DFT-HSE06 run on Hf2VMoGa2 (space group P-4m2, no. 115) finished: lowest q = 0 optical phonon frequency ν_opt (minus sign if imaginary) = 96.26 1/cm
DFT-PBEsol run on BaRhCoP2 (space group I-4m2, no. 119), lattice parameters set to BaRhCoAs2 values finished: lowest q = 0 optical phonon frequency ν_opt (minus sign if imaginary) = 70.64 1/cm
DFT-r2SCAN run on YNiZn4 (space group R3m, no. 160), lattice parameters set to YPdZn4 values finished: lowest q = 0 optical phonon frequency ν_opt (minus sign if imaginary) = 66.11 1/cm
DFT-HSE06 run on Ta4N3 (space group I4/mmm, no. 139), uniaxial [001] strain of +0.8% finished: lowest q = 0 optical phonon frequency ν_opt (minus sign if imaginary) = 78.53 1/cm
DFT-PBEsol run on CsNdO2 (space group R-3m, no. 166), under 8 GPa finished: lowest q = 0 optical phonon frequency ν_opt (minus sign if imaginary) = 60.24 1/cm
MACE-MPA-0 (machine-learned potential) run on Mg3ZrAg4 (space group P4/mmm, no. 123) finished: lowest q = 0 optical phonon frequency ν_opt (minus sign if imaginary) = 51.33 1/cm
DFT-PBEsol run on CaCu4Cd (space group F-43m), on the lattice of CaCu4In finished: lowest q = 0 optical phonon frequency ν_opt (minus sign if imaginary) = 100.3 1/cm
DFT (LDA) run on cubic ScN, uniaxial [111] strain of +3% finished: lowest q = 0 optical phonon frequency ν_opt (minus sign if imaginary) = 292.1 1/cm
Tersoff (force field) run on 15R-SiC (space group R3m, no. 160), (11-20) plane strained biaxially by -0.8% finished: lowest q = 0 optical phonon frequency ν_opt (minus sign if imaginary) = 193.7 1/cm
r2SCAN+D3(BJ) run on Mg2CdZnTe4 (space group Amm2) finished: lowest q = 0 optical phonon frequency ν_opt (minus sign if imaginary) = 30.34 1/cm, average high-frequency dielectric constant = 6.175, mean long-wavelength refractive index = 2.485
rVV10 run on TiAs2O6F2 (space group P-3, no. 147) finished: lowest q = 0 optical phonon frequency ν_opt (minus sign if imaginary) = 90.99 1/cm
MACE-MPA-0 (machine-learned potential) run on B33 NiTi, (001) plane strained biaxially by -1.5% finished: lowest q = 0 optical phonon frequency ν_opt (minus sign if imaginary) = 135.5 1/cm
MACE-MPA-0 (machine-learned potential) run on TiCuB (space group Cmcm, no. 63) finished: lowest q = 0 optical phonon frequency ν_opt (minus sign if imaginary) = 137.8 1/cm
DFT-PBEsol run on MgAg2PbSe4 (space group I-42m) finished: lowest q = 0 optical phonon frequency ν_opt (minus sign if imaginary) = 28.88 1/cm
DFT-PBEsol run on Zr4CoAg (space group P4/mmm) finished: lowest q = 0 optical phonon frequency ν_opt (minus sign if imaginary) = 67.65 1/cm
DFT-PBEsol run on monoclinic BaBiO3 (space group C2/m) finished: lowest q = 0 optical phonon frequency ν_opt (minus sign if imaginary) = 49.32 1/cm